| compound | space group | method | result |
|---|---|---|---|
| Cs2SbH | Pnma | r2SCAN+rVV10 | electrons per atom (filled shells, H 1s) 1.1; band centre from the valence band top (filled shells, H 1s) -5.21 eV |
| Sc-Hf-Ga compound ScHf3Ga12 | P4mm | DFT-r2SCAN | electrons per atom (filled shells, Ga 4p) 2.0; band centre from the Fermi level (filled shells, Ga 4p) -4.02 eV |
| yttrium cobalt chloride Y7CoCl12 | R-3 | r2SCAN+rVV10 | electrons per atom (filled shells, Y 4d) 1.8; band centre from the valence band top (filled shells, Y 4d) -3.13 eV; electrons per atom (filled shells, Co 3d) 7.8; band centre from the valence band top (filled shells, Co 3d) -1.85 eV; electrons per atom (filled shells, Cl 3p) 5.4; band centre from the valence band top (filled shells, Cl 3p) -6.04 eV |
| barium iron scandium oxide Ba2FeScO5 | Cmc21 | r2SCAN+U | electrons per atom (filled shells, O 2p) 5.2; band centre from the valence band top (filled shells, O 2p) -1.56 eV |
| Sr-Ga-Sn compound Sr5Ga2Sn5 | C2/m | DFT-r2SCAN | electrons per atom (filled shells, Sn 5p) 3.4; band centre from the Fermi level (filled shells, Sn 5p) -1.77 eV |
| Pu-Ga compound PuGa6 | P4/nbm | DFT-r2SCAN | electrons per atom (filled shells, Ga 4p) 1.9; band centre from the Fermi level (filled shells, Ga 4p) -3.58 eV |
| yttrium gold silicide Y3Au2Si4 | C2/m | DFT-r2SCAN | electrons per atom (filled shells, Y 4d) 2.1; band centre from the Fermi level (filled shells, Y 4d) -2.63 eV; electrons per atom (filled shells, Au 5d) 9.5; band centre from the Fermi level (filled shells, Au 5d) -5.92 eV; electrons per atom (filled shells, Si 3p) 3.1; band centre from the Fermi level (filled shells, Si 3p) -3.55 eV |
| Bi2O2(C4O4) | C2/m | r2SCAN+rVV10 | electrons per atom (filled shells, Bi 6s) 1.7; band centre from the valence band top (filled shells, Bi 6s) -8.75 eV; electrons per atom (filled shells, Bi 6p) 1.4; band centre from the valence band top (filled shells, Bi 6p) -4.11 eV; electrons per atom (filled shells, C 2p) 2.2; band centre from the valence band top (filled shells, C 2p) -6.75 eV |
| Y-Sc-Ga compound Y2ScGa2 | C2/m | DFT-r2SCAN | electrons per atom (filled shells, Y 4d) 1.9; band centre from the Fermi level (filled shells, Y 4d) -1.42 eV; electrons per atom (filled shells, Sc 3d) 1.7; band centre from the Fermi level (filled shells, Sc 3d) -1.18 eV; electrons per atom (filled shells, Ga 4s) 1.2; band centre from the Fermi level (filled shells, Ga 4s) -6.22 eV |
| Ti-Fe-Ga compound Ti8FeGa2 | Immm | DFT-r2SCAN | electrons per atom (filled shells, Ga 4p) 2.8; band centre from the Fermi level (filled shells, Ga 4p) -2.50 eV |
| titanium tantalum gold carbide Ti4Ta2Au3C3 | C2/c | DFT-r2SCAN | electrons per atom (filled shells, Ti 3d) 2.8; band centre from the Fermi level (filled shells, Ti 3d) -2.42 eV; electrons per atom (filled shells, Ta 5d) 3.9; band centre from the Fermi level (filled shells, Ta 5d) -3.21 eV; electrons per atom (filled shells, Au 5d) 9.6; band centre from the Fermi level (filled shells, Au 5d) -4.76 eV |
| Au-Ga-Sn compound Au5GaSn4 | P1 | DFT-r2SCAN | electrons per atom (filled shells, Sn 5s) 1.7; band centre from the Fermi level (filled shells, Sn 5s) -6.96 eV; electrons per atom (filled shells, Sn 5p) 2.5; band centre from the Fermi level (filled shells, Sn 5p) -3.64 eV |
| Sr4MnSn3O12 | Im-3m | r2SCAN+U | electrons per atom (filled shells, Mn 3d) 4.8; band centre from the valence band top (filled shells, Mn 3d) -3.80 eV; electrons per atom (filled shells, Sn 5s) 0.5; band centre from the valence band top (filled shells, Sn 5s) -7.18 eV; electrons per atom (filled shells, Sn 5p) 0.9; band centre from the valence band top (filled shells, Sn 5p) -4.35 eV |
| calcium gallium germanide Ca3Ga9Ge2 | Immm | DFT-r2SCAN | electrons per atom (filled shells, Ga 4s) 1.2; band centre from the Fermi level (filled shells, Ga 4s) -6.36 eV; electrons per atom (filled shells, Ga 4p) 2.2; band centre from the Fermi level (filled shells, Ga 4p) -3.66 eV; electrons per atom (filled shells, Ge 4s) 1.5; band centre from the Fermi level (filled shells, Ge 4s) -7.99 eV |
| C8H12CuN18O6 | P-1 | r2SCAN+rVV10 | electrons per atom (filled shells, N 2p) 3.0; band centre from the valence band top (filled shells, N 2p) -5.19 eV; electrons per atom (filled shells, H 1s) 0.6; band centre from the valence band top (filled shells, H 1s) -6.27 eV |
| kyawthuite (bismuth antimonate) | C2/c | DFT-r2SCAN | electrons per atom (filled shells, Bi 6s) 1.8; band centre from the valence band top (filled shells, Bi 6s) -8.04 eV; electrons per atom (filled shells, Bi 6p) 1.2; band centre from the valence band top (filled shells, Bi 6p) -3.85 eV; electrons per atom (filled shells, Sb 5s) 0.7; band centre from the valence band top (filled shells, Sb 5s) -8.31 eV |
| yttrium oxide Y3O | R-3c | DFT-r2SCAN | electrons per atom (filled shells, Y 4d) 1.9; band centre from the Fermi level (filled shells, Y 4d) -1.57 eV; electrons per atom (filled shells, O 2p) 4.9; band centre from the Fermi level (filled shells, O 2p) -5.80 eV |
| L21 YbAu2In | - | DFT-r2SCAN | electrons per atom (filled shells, In 5s) 1.1; band centre from the Fermi level (filled shells, In 5s) -5.75 eV; electrons per atom (filled shells, In 5p) 2.2; band centre from the Fermi level (filled shells, In 5p) -3.20 eV |
| calcium magnesium silicide CaMg14Si | Amm2 | DFT-r2SCAN | electrons per atom (filled shells, Si 3p) 4.1; band centre from the Fermi level (filled shells, Si 3p) -2.42 eV |
| cesium barium iron fluoride CsBaFe3F12 | C2/c | r2SCAN+U | electrons per atom (filled shells, F 2p) 5.7; band centre from the valence band top (filled shells, F 2p) -2.36 eV |
| V3ZnN | Cmcm | DFT-r2SCAN | electrons per atom (filled shells, V 3d) 3.9; band centre from the Fermi level (filled shells, V 3d) -2.01 eV; electrons per atom (filled shells, Zn 3d) 9.9; band centre from the Fermi level (filled shells, Zn 3d) -7.42 eV; electrons per atom (filled shells, N 2p) 4.1; band centre from the Fermi level (filled shells, N 2p) -6.27 eV |
| Y2RhCuGa4 | Amm2 | DFT-r2SCAN | electrons per atom (filled shells, Y 4d) 2.1; band centre from the Fermi level (filled shells, Y 4d) -2.50 eV; electrons per atom (filled shells, Rh 4d) 8.3; band centre from the Fermi level (filled shells, Rh 4d) -2.53 eV; electrons per atom (filled shells, Cu 3d) 9.6; band centre from the Fermi level (filled shells, Cu 3d) -3.49 eV |
| Tl5Hg2I4Br5 | I4/mcm | r2SCAN+rVV10 | electrons per atom (filled shells, Tl 6s) 1.9; band centre from the valence band top (filled shells, Tl 6s) -3.64 eV; electrons per atom (filled shells, Tl 6p) 0.9; electrons per atom (filled shells, Hg 5d) 10; band centre from the valence band top (filled shells, Hg 5d) -6.09 eV; electrons per atom (filled shells, I 5p) 5.3 |
| SrWON2 | Pca21 | DFT-r2SCAN | electrons per atom (filled shells, W 5d) 3.4; band centre from the valence band top (filled shells, W 5d) -4.24 eV; electrons per atom (filled shells, O 2p) 5.1; band centre from the valence band top (filled shells, O 2p) -3.50 eV; electrons per atom (filled shells, N 2p) 4.2; band centre from the valence band top (filled shells, N 2p) -2.68 eV |